Calculated properties

1. InGaZnO4 (P2/m), P on O's site, with its cations ordered, on the O site with 3 In + 1 Zn neighbours at a mean 2.12 Å, net spin 0 μB at charge +7 and 1 μB at charge +6, in a metastable form at charge +6: r²SCAN (remark: it has rearranged away from the named sites; one charge is never the lowest (negative U); an unsure charge correction; such barriers missed their lab check, and real ones can be far lower) classical capture barrier from the configuration-coordinate curves (hole capture at charge +6) 0.01 eV
2. gaseous HfCpBr2⁻, singlet, anion of: dibromo(cyclopentadienyl)hafnium: r2SCAN-D4//ωB97X-D3(BJ) (remark: a ground state's spin is unsure) electronic energy of the triplet relative to the singlet -0.10 eV
3. Sr(C5Me5)2 adsorbed on α-cristobalite SiO2(101) with 4.9 single silanols per nm², coverage 0.61 per nm², reacted: split into SrC10H15 (on O) and C10H16 (with H from the surface, unbound), 5 Sr-C bonds opened: r2SCAN+rVV10 (remark: this method missed its lab check; other products may be lower) reactive adsorption energy from the gas (negative if exothermic) -2.40 eV
4. reaction Ru(dmbd)* + O* → Ru* + CH3C(CH2)C(CH2)(CH3)O* on Ru(0001), dmbd: 2,3-dimethylbutadiene: optB88-vdW//rev-vdW-DF2 (remark: this method puts whole depositions too far uphill) reaction energy (each species adsorbed separately) 1.30 eV
5. hydroxylated monoclinic-phase HfO$_{2}$ (-111), OH site density 2.3 per nm² terminal plus 2.3 per nm² bridging, reaction O-H* + SiCl4 → O-SiCl3* + HCl (first ligand exchange), in-plane supercell area 1.31 nm²: RPBE//r2SCAN+rVV10 (remark: not checked against measurements) reaction energy (from the separated reactants to the separated products) 0.02 eV, reaction energy (from the separated reactants to the adsorbed products, before desorption) -0.06 eV, desorption energy of the gaseous product 0.07 eV
6. wurtzite aluminum nitride, silicon dopant on a nitrogen site, total magnetic moment 3 μB for q = +2 and 2 μB for q = +1: HISS (remark: the spin is unsure; such values missed their lab check) relaxation energy (charge +2, from the geometry of charge +1) 0.78 eV, Huang Rhys factor (charge +2, from the geometry of charge +1) 14, effective phonon energy (charge +2, along the +2/+1 configuration coordinate) 47 meV, relaxation energy (charge +1, from the geometry of charge +2) 0.82 eV, Huang Rhys factor (charge +1, from the geometry of charge +2) 15, effective phonon energy (charge +1, along the +2/+1 configuration coordinate) 48 meV
7. perovskite-type SrTiO$_{3}$/BaTiO$_{3}$ superlattice with (001) interfaces, 1 and 3 cation planes in turn, stress-free, space group Cm, pseudocubic axes a ≤ b: GGA-PBEsol (remark: the same calculation in r2SCAN+rVV10 missed its lab check; the cell is polar, so this may be a frozen ferroelectric's response; omits the quantum motion that keeps real SrTiO3 non-polar) soft-mode frequency along a 143 cm-1, soft-mode frequency along b 143 cm-1, soft-mode frequency along c 145 cm-1, soft-mode share of the ionic permittivity along a 0.26, soft-mode share of the ionic permittivity along b 0.26, soft-mode share of the ionic permittivity along c 0.15
8. monoclinic zirconium dioxide (#14), fluorine interstitial: DD-RSH-CAM (remark: a lower state may be missing; a further charge may be stable; this method missed its lab check) lowest stable charge -1 e
9. 4H-silicon carbide (#186), silicon interstitial, 4H polytype, charge +3, spin 1/2, about C3v symmetry, nucleus: Si with 3 C at 1.83 Å and 6 Si at 2.36 to 2.37 Å, part of the defect and with the most spin: PBEsol on HSE06 geometries (remark: this charge is never the stable one) net spin on the atom (in its Voronoi cell) 0.301 electrons
10. silicon (#227), coherent twin boundary with (111) as the twin plane, at a hole carrier density n$_{h}$ of 10×10^20 cm^-3: PBEsol on r2SCAN geometries (remark: not checked against measurements) fault energy 4.2 mJ/m²
11. titanium oxide Ti$_{3}$O (#163), cell and coordinates from the r²SCAN meta-GGA: GGA-PBEsol ballistic conductance per area (across the (0001) plane) 0.319 ×10¹⁵ S/m², ballistic conductance per area (across the (10-10) plane) 0.165 ×10¹⁵ S/m², ballistic conductance per area (across the (11-20) plane) 0.170 ×10¹⁵ S/m², ballistic conductance per area (across the (10-11) plane) 0.210 ×10¹⁵ S/m²
12. surface reaction CH$_{2}$CHO_ads → CH$_{2}$CH_ads + O_ads on single-crystal Mo(110): optB88-vdW//rev-vdW-DF2 (remark: the same calculation in rev-vdW-DF2 missed its lab check) activation barrier from the adsorbed reactant 0.53 eV